| formula | space group | method | remark | result |
|---|---|---|---|---|
| PtIr2Mo2B5 | Imm2, No. 44 | r²SCAN | - | bulk modulus 295 GPa |
| C6H5N3 | P2_1/m, No. 11 | r2SCAN+rVV10 | - | mean Bader charge (C) 0.43 e; mean Bader charge (H) 0.27 e; mean Bader charge (N) -1.31 e |
| Au2CaBa2 | P4/mbm, No. 127 | r²SCAN | - | resistivity times mean free path along worst axis 29.5 ×10⁻¹⁶ Ω m² |
| Np2RhCs2Se6 | P-1, No. 2 | r2SCAN+rVV10 | - | states at Fermi level with spin-orbit coupling 0.27 per eV per atom |
| CrInZnS4 | Imma, No. 74 | r2SCAN with spin–orbit coupling | - | magnetic anisotropy constant 0.036 MJ/m³; magnetic anisotropy energy 0.031 meV per magnetic atom |
| ScNaSeS | R3m, No. 160 | r2SCAN with spin–orbit coupling | - | valence spin splitting 0.00 meV; conduction spin splitting 0.00 meV |
| La2SbSe | P4/mmm, No. 123 | r2SCAN+rVV10 | metallic, and in good metals electrons carry most of the heat | electronic thermal conductivity by Wiedemann Franz at 300 K (r2SCAN) 28 W/(m K); bulk over shear modulus 1.79; longitudinal sound speed 4.24 km/s; transverse sound speed 2.40 km/s; mean sound speed 2.67 km/s; Debye temperature 251 K; minimum lattice thermal conductivity 0.50 W/(m K) |
| AlGaAg2Y4 | R-3m, No. 166 | r²SCAN | - | field gradient Vzz (Ag) 0.46 ×10²¹ V/m²; field gradient's asymmetry (Ag) 0.00; field gradient Vzz (Ga) 0.07 ×10²¹ V/m²; field gradient's asymmetry (Ga) 0.00; quadrupole coupling size (Ga) 0.297 MHz; highest NQR line (Ga) 0.149 MHz |
| La6Ir3Sn | P21/m | r²SCAN | - | electrons per atom (filled shells, Sn 5s) 1.4; band centre from the Fermi level (filled shells, Sn 5s) -6.86 eV; electrons per atom (filled shells, Sn 5p) 3.0; band centre from the Fermi level (filled shells, Sn 5p) -1.35 eV |
| Zr3Cu2Zn3 | P-62m | r²SCAN | - | colour CIELAB (L*) 80; colour CIELAB (a*) -2; colour CIELAB (b*) 2; colour CIELAB (C*) 2 |
| AgNi6Fe | P4/mmm, No. 123 | r²SCAN | - | interband ε2 (0.5 eV) 52; interband ε2 (0.75 eV) 40; interband ε2 (1 eV) 39; interband ε2 (1.25 eV) 39; interband ε2 (1.5 eV) 34; interband ε2 (2 eV) 23 |
| 15R-silicon carbide | - | r2SCAN with spin–orbit coupling | - | valence spin splitting 0.00 meV; conduction spin splitting 0.00 meV |
| Au4LaSb | F-43m, No. 216 | r²SCAN | - | mean Bader charge (La) 1.73 e; mean Bader charge (Au) -0.37 e; mean Bader charge (Sb) -0.24 e |
| Ti6CN | P-31c, No. 163 | r²SCAN | - | interband ε2 (0.5 eV) 65; interband ε2 (0.75 eV) 46; interband ε2 (1 eV) 27; interband ε2 (1.25 eV) 29; interband ε2 (1.5 eV) 26; interband ε2 (2 eV) 21 |
| Bi2GaK3 | Ibam, No. 72 | r2SCAN with spin–orbit coupling | - | valence spin splitting 0.00 meV; valence spin splitting coefficient α 0.00 eV Å; conduction spin splitting 0.00 meV; conduction spin splitting coefficient α 0.00 eV Å |
| POCl2F | P2_1/c, No. 14 | r2SCAN+rVV10 | - | hole mass (along b) 7.5 m_e; hole mass (at 6° from [10−1]) 14 m_e; hole mass (at 4° from [101]) 33 m_e |